Calculated properties

NbPtS3Se in Pm, neutral S vacancy (site 3 of 3), 24-atom cell by r2SCAN+D3(BJ) → density of states within about 0.4 eV of the Fermi level 0.179 states/eV per atom
Nb2VMo in F-43m, Hf-for-vanadium substitution, 1 in 8 by DFT-r2SCAN → density of states within about 0.4 eV of the Fermi level 1.188 states/eV per atom
Mg3La3AuIn2 in P31m by OFR2 → density of states within about 0.4 eV of the Fermi level 0.851 states/eV per atom
MgAgSe2O6 in C2/m by DFT-PBEsol → density of states within about 0.4 eV of the Fermi level 0.210 states/eV per atom